Calculated properties

low-cristobalite SiO2(101) (single-silanol coverage: 4.9 nm⁻²), band of the C-C stretch of CH bonded to two C and Ru (mixed with the skeletal bend at CH bonded to two C and Ru; bend of CH bonded to two C and Ru; the lower in wavenumber of 2 such; one mode per cell) at the reacting site after the step Ru(chd)(CO)3 → Ru(chd)(CO)2* + CO (chd = 1,3-cyclohexadiene), 1.6 nm² cell by rev-vdW-DF2 (remark: such values missed their lab check in r2SCAN+rVV10; the product may have lower forms) → harmonic wavenumber 987 1/cm
gaseous SiMe(NC4H8), name: methyl(pyrrolidino)silicon by G0W0@ωB97X-D3(BJ)//ωB97X-D3(BJ) → BE of occupied level 1 (levels counted from the highest, degeneracies grouped) 8.1 eV, BE of occupied level 2 (levels counted from the highest, degeneracies grouped) 9.1 eV, BE of occupied level 3 (levels counted from the highest, degeneracies grouped) 11.5 eV, BE of occupied level 4 (levels counted from the highest, degeneracies grouped) 12.2 eV, BE of occupied level 5 (levels counted from the highest, degeneracies grouped) 12.4 eV, BE of occupied level 6 (levels counted from the highest, degeneracies grouped) 13.7 eV
amorphous indium-gallium oxide (2:1 In:Ga), In atom (neighbours O at 2.20, 2.22, 2.29, 2.31 and 2.38 Å; H at 1.90 Å; nearest metal Ga at 3.31 Å; 1.9 Å from the defect) at an O vacancy holding one H (charge +1; as H on metal; the missing O was bonded to 4 In; nearest metals In at 2.2 Å, In at 2.2 Å, In at 2.4 Å, In at 2.6 Å and In at 3.6 Å) by LAK on r²SCAN geometries (remark: such values missed their lab check, which had only other elements; a learned potential made the glass) → ¹¹⁵In C_Q -73 MHz, EFG asymmetry parameter η 0.81
ordered Hf0.5Zr0.5O2 (space group Pc), Ti-La pair (Ti_Hf–La_Hf), an ordered alloy, in its lowest form at each charge by HSE06 (remark: the pair may not be bound; the supercell may bias an open shell's anisotropy; it may have changed its form; not checked against measurements) → formation energy at +2% (001) biaxial strain relative to the unstrained crystal, charge state -3, Fermi level at the valence band maximum -509 meV
ZnSnO3 in the amorphous state, reaction Sn-O + HF → Sn-F + H-O of one molecule with one Sn-O bond, at one 2.05 Å bond picked for a low transition state, with the attacked Sn bonded to 6 O, and the leaving O to 3 Sn at angles of 109° and 144° to the bond, in the product by r²SCAN+rVV10 (remark: a learned potential made the glass; other bonds change too; the attacked bond doesn't fully break) → Bader effective charge of the Sn being attacked 2.56 e, Bader effective charge of the departing O atom -1.31 e, net Bader charge on the reacting molecule's F -0.80 e, Bader charge of the transferred hydrogen 0.66 e
copper dialuminide (space group I4/mcm), randomly distributed In_Al substitutional defects, 24.8 per 100 lattice sites, or 37% of the Al sites by PBEsol → root-mean-square displacement of atoms from their ideal lattice positions 0.13 Å, largest principal strain against the perfect crystal at equal volume, in any cell, uncertain by up to 2 points 1.1 %
the gas-phase ion-pair formation e⁻ + SbMe2(NiPr2) → SbMe(NiPr2)⁺ + CH3⁻ + e⁻ by PBE0-D3(BJ)//ωB97X-D3(BJ) (remark: not checked against measurements) → 0 K thermochemical limit for the reaction 8.62 eV
interstitial O near the interface of HfO2/SiO2 on Si0.75Ge0.25(001) strained to Si, 0.9 Å into the amorphous SiO2 from interface 1, the upper (001) face of Si0.75Ge0.25 against SiO2, bonded to 2 Si at charge 0, bonded to 2 Si at charge -2 by HSE06 (remark: one site in one model; its rebonding leaves an atom further out short of a bond; the defect moves or rebonds away from this site; this method missed its lab check) → isotropic hyperfine coupling constant A_iso of the 29Si nucleus with the most spin density, charge state -1 -276.8 MHz
gaseous SiMe2(NH2), name: amidodimethylsilicon by binary-encounter-Bethe (BEB) theory on Hartree-Fock orbitals with an ωB97M-V threshold (remark: this method missed its lab check) → peak electron-impact total ionization cross section (TICS) 12.0 Å²
amorphous indium-zinc oxide (5:1 In:Zn), 12 Zn atoms, defect-free, quenched sample 3 by LAK on r²SCAN geometries (remark: such values missed their lab check; a learned potential made the glass) → average absolute nuclear quadrupole coupling constant C_Q of ⁶⁷Zn across all sites 18.5 MHz, mean abs(C_Q) of ⁶⁷Zn (8 sites, Zn–O CN = 4) 20.2 MHz, mean abs(C_Q) of ⁶⁷Zn (4 sites, Zn–O CN = 5) 15.2 MHz
otherwise H-terminated AlN(0001), reaction C2H5* → H* + C2H4(g) (β-hydride elimination; the group's β H atom goes to a surface Al atom that is two bonds from its site) at two neighbouring top atoms (Al-C2H5 and Al-H), H on three top atoms in four, 1.00 nm² cell by transition-state theory on RPBE//r²SCAN+rVV10 (remark: not checked against measurements; the products lie above the transition state) → log₁₀ of the first-order rate constant for barrier crossing at 1100 °C, in s⁻¹ 10.5, log₁₀ of the first-order rate constant for barrier crossing at 1350 °C, in s⁻¹ 11.0, log₁₀ of the first-order rate constant for barrier crossing at 1600 °C, in s⁻¹ 11.4
SiH2I2* → SiH2I* + I* over Si-terminated Mo3Si(110) in the presence of 3.7 PF3 per nm², 1.35 nm² cell by harmonic transition-state theory on optB88-vdW//rev-vdW-DF2 (remark: the same calculation in rev-vdW-DF2 missed its lab check on clean surfaces' barriers; the layer rearranges into a higher form than its reference, and a lower one may exist; only an estimate, as no saddle converged) → log10(k_1/s⁻¹), forward step, T = 200 °C 11.8, log10(k_1/s⁻¹), forward step, T = 300 °C 11.9, log10(k_1/s⁻¹), forward step, T = 400 °C 11.9, 300 °C reverse rate constant per site at unit coverages, log10(k/s⁻¹) 6.8, decadic logarithm of the reactive sticking coefficient at 300 °C in the absence of blocking by the layer 0.0
reaction Al(CH3)(Cp)* → Al(Cp)* + CH3* on Al/Rh-terminated RhAl(110) by harmonic transition-state theory on rev-vdW-DF2 (remark: this method missed its lab check on barriers; an adsorbate's ring lies on the surface, and has nearly left its metal) → log10(k_1/s⁻¹), forward step, T = 200 °C 1.0, log10(k_1/s⁻¹), forward step, T = 300 °C 3.3, log10(k_1/s⁻¹), forward step, T = 400 °C 4.9
monoclinic HfO2(001) between Ti3AlC(001) electrodes, O atom (bonded to 2 Hf at 1.92 to 2.12 Å and 1 Mg at 1.95 Å; bonded to the added Mg; 3.4 Å into the monoclinic HfO2(001) from the electrode's outer plane) at Mg on Hf's site (2.9 Å into the monoclinic HfO2(001) from the electrode's outer plane) in a stack by LAK ΔSCF on r²SCAN geometries (remark: atoms' shifts narrowly missed their lab check; one small model of the interface; the stack's own moments are left out; the oxide's binding energies are probably too high) → Fermi-level-referenced O 1s binding energy (calibrated with one measured line) 531.03 eV
gallium mononitride, Be-Mn pair (Be_i–Mn_Ga), charge +2, Cs symmetry, local vibrational mode: the 5th highest of 7, in a phonon gap by r²SCAN (remark: its lab check passed, but had no case like this) → harmonic wavenumber 487 1/cm
α-aluminum(III) oxide (space group R-3c), Au interstitial, in its lowest form at each charge by DD-r²SCAN (remark: not checked against measurements) → relaxation volume of the defect with charge +1, electron chemical potential at the VBM 23.5 Å³, relaxation volume in charge state +1 with the Fermi level at the conduction band minimum 31.5 Å³, strain derivative of the defect formation energy, dE_f/dε, for biaxial tension in the (001) plane, q = +1, E_F at the VBM -406 meV/%, rate of change of the formation energy with uniaxial-stress tensile strain along [100], q = +1, Fermi energy at the valence band edge, lowest value over orientations -173 meV/%, strain coefficient of the formation energy (tension positive) for uniaxial loading along [100] with free lateral relaxation, most positive over orientations, charge +1, Fermi level at E_V -126 meV/%
clean tantalum (110) surface, ordered monolayer of the phosphonic acid C6H6F9O3P (R-PO(OH)2 → RPO3H* + ½ H2, R = 1H,1H,2H,2H-perfluorohexyl), 3.72 molecules per nm², 2 per cell by rev-vdW-DF2 (remark: this kind of calculation missed its lab check) → z_max(molecules) − z_max(uncoated surface), excluding H atoms 11.2 Å
In-Ga-Zn oxide (amorphous, 3:1:2 metal atomic ratio), In atom (bonded to 6 O; 3.87 Å from the defect) at an O vacancy holding one H (charge -1; as H on metal; the missing O was bonded to 1 In and 2 Zn; nearest metals Zn at 1.8 Å, In at 1.9 Å, Zn at 1.9 Å, In at 3.1 Å and Ga at 3.5 Å) by r²SCAN (remark: not checked against measurements; a learned potential made the glass; it may ionize in a larger cell; metals trap two of the electrons, and in HSE06 such forms are almost never as stable as charge +1; without the cell's charged background, about 0.2 eV higher per unit of positive charge; with the core hole its sign may differ) → In 1s XPS binding energy shift (initial-state approximation) referenced to the mean of all In sites in the defect-free film 0.17 eV, In 1s binding energy shift without final-state effects, relative to the same atom in the absence of the defect -0.05 eV
the gas-phase dissociative ionization e⁻ + InMe3(NCMe) → InMe3⁺ + MeCN + 2 e⁻, NCMe: acetonitrile by CCSD(T)//ωB97X-D3(BJ) (remark: not checked against measurements) → 0 K thermochemical limit for the reaction 8.57 eV
Si–N bond rupture upon HF attack on the silicon nitride model compound SiF3-NHSiH3 in aqueous media, 1 further explicit water, etchant at 1 mol/L, associative path by ωB97M-V/SMD//B3LYP-D4 (remark: this method missed its lab check; the change with temperature is unreliable; rough, as its top isn't a saddle; ωB97M-V's Si-N barriers are far below those from measured etch rates) → effective activation Gibbs energy at 80 °C (maximum rise above the lowest preceding minimum, reactants included) 55.6 kJ mol⁻¹, log10 of the Eyring rate constant per bond (s⁻¹) at 80 °C and 1 M etchant 4.6
SiO2 on (1-100)-oriented GaN, N vacancy (charge +3; 4.4 Å into the GaN from the interface; nearest its centre are Ga at 2.4 Å, Ga at 2.4 Å and Ga at 2.4 Å) in a stack by PBEsol on HSE06 geometries (remark: atoms' shifts narrowly missed their lab check; one small model of the interface) → defect-induced Ga 2p core-level binding energy shift (initial-state approximation, single atom at 2.4 Å from the defect centre, 3rd highest in value of 3 groups there) 1.97 eV, defect-induced initial-state Ga 2p core-level shift averaged over 2 atoms at 2.4 Å from the defect centre, 2nd highest of the 3 groups at that distance 2.09 eV, initial-state Ga 2p core-level shift (CLS) in binding energy due to the defect for a single atom at 2.4 Å from its centre (highest in value of 3 inequivalent sites there) 2.16 eV, initial-state contribution to the defect-induced N 1s binding-energy shift of an atom 3.1 Å from the defect's center 1.49 eV, initial-state ΔBE of N 1s induced by the defect, mean of 5 atoms at 3.2 Å from the defect's centre, the 3rd most positive of 3 sorts at that distance 1.40 eV, defect-induced initial-state N 1s core-level shift averaged over 3 atoms at 3.2 Å from the defect centre, 2nd highest of the 3 groups at that distance 1.48 eV
In-Ga-Zn oxide (amorphous, 3:1:1 metal atomic ratio), O atom (bonded to 3 In and 1 Ga; 3.16 Å from the defect) at an O vacancy (charge 0; the missing O was bonded to 2 In and 2 Zn; nearest metals Zn at 1.4 Å, Zn at 1.5 Å, In at 2.4 Å, In at 2.6 Å and Zn at 3.6 Å) by r²SCAN (remark: not checked against measurements; a learned potential made the glass; with the core hole its sign may differ) → O 1s XPS binding energy shift (initial-state approximation) referenced to the mean of all O sites in the defect-free film -0.17 eV, O 1s binding energy shift without final-state effects, relative to the same atom in the absence of the defect 0.09 eV
the reaction Pt(acac)2(g) + 6 NH3(g) → Pt(s) + 6 HCN(g) + 4 CO(g) + 13 H2(g), acac: acetylacetonate by r²SCAN+rVV10//rev-vdW-DF2 (remark: this method missed its lab check, putting depositions too far uphill) → ΔE_el for the reaction 20.05 eV, thermodynamic driving force as ΔG of reaction at 200 °C, each gas at 1 bar 6.31 eV, thermodynamic driving force as ΔG of reaction at 300 °C, each gas at 1 bar 4.12 eV, thermodynamic driving force as ΔG of reaction at 400 °C, each gas at 1 bar 1.90 eV
monoclinic zirconium(IV) oxide, Zr-site Tc, charge -3, spin 1, about C1 symmetry, nucleus: Tc with 4 O at 1.98 to 2.13 Å and 2 Zr at 2.71 to 2.75 Å, part of the defect and with the most spin by PBEsol on HSE06 geometries (remark: transition-metal guests' couplings missed their lab check; this charge is never the stable one; the ground state is unsure; the orbital term is left out, and may be large) → isotropic ⁹⁹Tc hyperfine coupling a -154 MHz, ⁹⁹Tc dipolar hyperfine constant b (A∥ = a + 2b) 68.4 MHz